DFT results

RPBE//r2SCAN+rVV10 predicts that the etch step (*O)3SiF + HF(g) + HF(g) → (*O)2SiF2 + *OH + HF(g) (HF breaking the Si-O back bond, with a second HF as the proton's relay) on α-quartz SiO2(10-10) at 7.6 vicinal silanol groups/nm² (1.31 nm² cell) (remark: not checked against measurements; the reference surface relaxed to a lower form) has a co-adsorption energy of the two reactant molecules (negative if bound) of -0.62 eV, a reaction energy ΔE_r (free reactants → free products) of 0.75 eV, a reaction energy from separated reactants to separated products at the most favorable site found of -0.09 eV and a reaction energy ΔE_r (free reactants to adsorbed products, desorption excluded) of 0.75 eV.
RPBE//r2SCAN+rVV10 predicts that the etch step (*N)2(*NH)Si(NH2) + HF(g) + MeOH(g) → (*N)2(*NH)SiF + CH3OH(g) + NH3(g) (HF replacing NH2, with MeOH as the proton's relay) on β-Si3N4 (0001) slab with 6.0 surface NH2 and 6.0 surface NH per square nanometer (1.50 nm² cell) (remark: not checked against measurements; a proton is already shared or passed in the adsorbed state; other bonds change too) has a co-adsorption energy of both molecules before reaction (negative if bound) of -0.71 eV.
r2SCAN+rVV10 predicts that the etch step (*Ge)3GeF + H2O(g) + H2O(g) → (*Ge)3Ge(OH) + HF(g) + H2O(g) (H2O replacing F, with a second H2O as the proton's relay) on Ge(111) with one F on each top Ge atom (1.25 nm² cell) (remark: not checked against measurements) has a co-adsorption energy of both molecules before reaction (negative if bound) of -1.29 eV, a reaction energy ΔE = E(separated products) − E(separated reactants) of 0.14 eV, an energy of the adsorbed products relative to the separated reactants, before desorption of -1.18 eV and a total desorption energy of both gaseous products of 1.32 eV.